Computed values

r2SCAN meta-GGA run on AgTi12B6O6N6 (P-62m) finished: mass density = 4.77 g/cm^3, E_compound − E_competing phases = 112 meV/atom, E_coh = 6.50 eV/atom, electronic DOS g(E_F) = 0.23 per eV per atom
r2SCAN meta-GGA run on HeTi12Ge4 (P-1, triclinic), non-spin-polarized finished: mass density = 5.30 g/cm^3, E_coh = 4.48 eV/atom, electronic DOS g(E_F) = 0.761 per eV per atom
r2SCAN meta-GGA run on Ba4La16Ni20Sn37Sb3 (Cm, monoclinic) finished: mass density = 7.51 g/cm^3, E_compound − E_competing phases = 26 meV/atom, E_coh = 4.33 eV/atom, electronic DOS g(E_F) = 0.46 per eV per atom
r2SCAN+U run on ZnV2O6 (C2/c) finished: mass density = 3.19 g/cm^3, E_compound − E_competing phases = 17 meV/atom; vs expt.: ZnV2O6 (C2): density 4.38 g/cm³ (single crystal, X-ray density)
r2SCAN+rVV10 run on CsBaTa3Ru8In2Sn5 (Pmmm, orthorhombic) finished: mass density = 8.85 g/cm^3, E_compound − E_competing phases = 86 meV/atom, E_coh = 5.54 eV/atom, electronic DOS g(E_F) = 0.27 per eV per atom
r2SCAN+rVV10 run on ZnInAsTe (Cc, monoclinic) finished: mass density = 5.65 g/cm^3, E_compound − E_competing phases = 28 meV/atom, E_coh = 2.89 eV/atom
r2SCAN meta-GGA run on PtAl7F24 (C2/m) finished: mass density = 3.68 g/cm^3, E_compound − E_competing phases = 60 meV/atom, E_coh = 5.12 eV/atom
r2SCAN+rVV10 run on Sc5GeTa18S36 (P321, trigonal) finished: mass density = 6.99 g/cm^3, E_compound − E_competing phases = 8 meV/atom, E_coh = 6.25 eV/atom, electronic DOS g(E_F) = 0.09 per eV per atom